CoSi/β-Ga2O3(100) contact
functional: r2SCAN with HSE06 band edges
remark: this method failed its lab check
Schottky barrier height for electrons: -0.02 eV
Schottky barrier height for holes: 4.20 eV

TiTe2/1L-α-In2Se3 (tetrahedral In down) junction
functional: r2SCAN+rVV10 with HSE06 band edges
remark: this method failed a lab check: a barrier's change between two contacts, against spectra
Schottky barrier height for electrons: 0.97 eV
Schottky barrier height for holes: 0.567 eV